hexagonal LaPdSb (P6_3/mmc) by HSE06 → computed band-gap energy 0.00 eV